lanthanum scandium oxide LaSc$_3$O$_6$ (Imm2, #44); DFT-r2SCAN; mean electron effective mass 2.10 m_e
ordered Mg$_{0.5}$Zn$_{0.5}$O (Cm, #8), -1.6% equibiaxial strain in (001); PBEsol+D3; mean electron effective mass 0.26 m_e
indium scandium oxide InSc$_3$O$_6$ (Cm, #8); DFT-r2SCAN; mean electron effective mass 0.70 m_e
sodium niobium oxide NaNbO$_2$ (P$\bar{6}$m2, #187); DFT-PBEsol; mean electron effective mass 0.89 m_e
RbB3S5 (P1), on the lattice of KB3S5; DFT-HSE06; mean electron effective mass 1.02 m_e
In4B3P7 (Imm2); DFT-PBEsol (remark: doubtful: the gap is so narrow that the bands may be inverted); mean electron effective mass 0.30 m_e
Li6TaBiO8 (Fmm2); DFT-HSE06; mean electron effective mass 1.05 m_e
C$_{18}$H$_{16}$N$_2$O$_4$ (P$\bar{1}$, #2), pressurized to 4.5 GPa; EV93 (remark: doubtful); mean electron effective mass 2.88 m_e
Ba2SnZr3O9 (P4/mmm); DFT-r2SCAN; mean electron effective mass 0.95 m_e
Ba$_3$SiS (Imma, #74); DFT (LDA) (remark: doubtful: the gap is so narrow that the bands may be inverted); mean electron effective mass 0.49 m_e
intermetallic Nb$_2$Ir$_2$GaBi (I$\bar{4}$2d, #122); HSE12s; mean electron effective mass 0.29 m_e
LaTiNO$_2$ (Pmma, #51); DFT-PBEsol; mean electron effective mass 0.53 m_e
dipotassium peroxide (KO) (Cmce, #64), uniaxial strain ∥ [100]: -0.75%; DFT-HSE06; mean electron effective mass 1.08 m_e
CaMgSi$_2$P$_4$ (I$\bar{4}$, #82); DFT-HSE06; mean electron effective mass 0.37 m_e
Al$_2$Se$_3$S$_2$ (Cm, #8), keeping the Ga$_2$Se$_3$S$_2$ lattice; DFT-r2SCAN; mean electron effective mass 0.68 m_e
chalcopyrite magnesium germanium diphosphide, under biaxial strain of +3% in the (001) plane, other dimensions fixed; DFT-PBEsol; mean electron effective mass 0.37 m_e
ordered AlP$_{0.4}$As$_{0.6}$ (I$\bar{4}$m2, #119); EV93 (remark: doubtful); mean electron effective mass 0.37 m_e
RbAlSe$_2$O$_8$ (P$\bar{3}$m1, #164), pressurized to 4 GPa; optB88-vdW; mean electron effective mass 0.51 m_e
C$_4$H$_5$IN$_2$O (P$\bar{1}$, #2); rVV10 (remark: doubtful); mean electron effective mass 1.36 m_e
C7H8S (P21), at 4 GPa; r2SCAN+D3(BJ) (remark: doubtful); mean electron effective mass 1.15 m_e
beryllium cadmium mercury selenide Be$_2$CdHgSe$_4$ (I$\bar{4}$2m, #121); DFT-PBEsol; mean electron effective mass 0.12 m_e
CoIn2TiO6 (R3); DFT-r2SCAN (remark: doubtful); mean electron effective mass 0.68 m_e
zinc metasilicate (ZnSiO$_3$) (Cmcm, #63); vdW-DF; mean electron effective mass 0.28 m_e
cesium rubidium copper antimonide Cs$_4$RbCuSb$_2$ (R$\bar{3}$m, #166); DFT-PBEsol; mean electron effective mass 0.20 m_e
SnFI (Pnma, #62); optB88-vdW (remark: doubtful); mean electron effective mass 0.56 m_e
PbMg$_4$S$_3$Se$_2$ (Imm2, #44); DFT-PBEsol; mean electron effective mass 1.09 m_e
C$_{18}$H$_{12}$N$_4$ (P$\bar{1}$, #2), pressurized to 1.5 GPa; rVV10; mean electron effective mass 0.86 m_e
diphosphorus trisulfide (P$_2$S$_3$) (P2$_1$/m, #11); HSE06+D3(BJ); mean electron effective mass 0.04 m_e
OsO$_2$F$_4$ (P6$_1$, #169); DFT (LDA); mean electron effective mass 3.47 m_e
magnesium cadmium mercury selenide Mg$_3$Cd$_2$HgSe$_6$ (P3m1, #156), pressurized to 2 GPa; DFT-r2SCAN; mean electron effective mass 0.14 m_e
tungsten(IV) selenide (WSe$_2$) (P$\bar{6}$m2, #187), [11$\bar{2}$0], [1$\bar{1}$00] shear strain component = +3.6%; DFT-r2SCAN (remark: doubtful); mean electron effective mass 0.55 m_e
C$_4$H$_{10}$N$_2$S$_4$ (P2$_1$/c, #14), [010], [001] shear strain component = +1.5%; HSE06+D3(BJ); mean electron effective mass 1.22 m_e